formula & symmetry & case & theory & remark & result & observed \\
\hline
Au$_{2}$Ca$_{2}$Pb (100) surface & P4/mbm & 7.8 Å thick film & DFT-LDA & doubtful & electronic density of states near the Fermi level (within about 0.2 eV) 0.574 states/eV per atom & - \\
TaVTi2O8 & Immm & - & BLYP & - & heat of formation -3.13 eV atom⁻¹ & - \\
rutile O$_{2}$Sn & - & neutral native O interstitial, O-rich limit, 24-atom supercell & PBEsol+D3(BJ) & doubtful: it includes the strain energy of another functional's geometry & E$_{f}$ 1.86 eV & - \\
Al$_{3}$As$_{2}$GaSb$_{2}$ & Pmm2 & - & PBE+D3(BJ) & doubtful & conduction-band effective mass 0.09 m_0 & - \\
BaO$_{6}$SrTiZr & F$\bar{4}$3m & - & MACE-MPA-0+D3(BJ) (machine-learned potential) & - & Hill shear modulus 94.12 GPa; Young's modulus (Voigt–Reuss–Hill average) 237.1 GPa; highest Γ-point phonon frequency of the simulation cell 796.1 cm-1; Hill-averaged Poisson ratio 0.260; aggregate compressional wave velocity V$_{P}$ 7.183 km s⁻¹; transverse elastic wave velocity in the polycrystal 4.092 km s⁻¹ & - \\
Zr2Ti3Nb & P-6m2 & - & DFT-LDA & - & electronic density of states near the Fermi level (within about 0.4 eV) 1.357 states/eV per atom & - \\
L12 Fe$_{3}$Ni (111) surface & Pm$\bar{3}$m & 6.2 Å thick film & GGA-PBE & - & specific surface energy 2.12 J/m^2 & - \\
Na$_{3}$O$_{3}$Sb & I$\bar{4}$3m & neutral Na vacancy, 28-site supercell, all Δμ = 0 relative to the elemental phases & MACE-MPA-0 (machine-learned potential) & - & E$_{f}$ 2.29 eV & - \\
HfS$_{4}$Sn & C2/m & two-dimensional structure, 1 ML & PBE+D3(BJ) & - & heat of formation -0.97 eV atom⁻¹ & - \\
Pt4SSe7 & Pm & sheet, 2 layers & vdW-DF-cx & doubtful & electron affinity χ 4.66 eV & - \\
zincblende InP & - & substitutional Ga impurity at the In site, substituted fraction x = 1/16 & GGA-PBE & - & theoretical widest DOS gap near the Fermi level E$_{F}$ 0.482 eV; theoretical gap between the highest occupied and lowest unoccupied levels 0.482 eV & undoped InP (cubic (-43m), F-43m): band gap 1.35 eV \\
HfO$_{8}$Ti$_{3}$ & Cmmm & - & GGA-PBEsol & - & theoretical widest DOS gap near the Fermi level E$_{F}$ 1.972 eV; theoretical gap between the highest occupied and lowest unoccupied levels 1.972 eV & - \\